DFT results

Formula & Space group & System & Functional & Distance from P to Si (the 4 nearest Si) [Å] & Stretching force constant between P and Si (the 4 nearest Si) [eV/Å²] \\
\hline
zinc-blende GeSi & F-43m & P on Ge's site, ordered model, charge +1 & DFT-PBEsol & 2.36 & 5.4 \\